crystal; symmetry; case; functional; remark; transition level above valence band (-1/-2) [eV]; transition level below conduction band (-1/-2) [eV]
ordered Mg₀.₅Zn₀.₅Se; P4̄m2, No. 115; Pd atom occupying a Zn lattice site, ordered alloy; r2SCAN+rVV10 with HSE06 band edges; "less sure for a partly filled d or f shell; a charge may not be stable; the host's gap may be too narrow"; 2.75; 0.19
monoclinic hafnia; -; complex of H at an interstitial site and an Y atom occupying a Hf lattice site, net magnetization 1 μB (q = -1), 0 μB (q = -2), metastable geometry for q = -2; HSE06; "one charge is never the lowest (negative U); the pair isn't bound at some charges; one charge would lose its carrier to a band"; 5.76; -0.04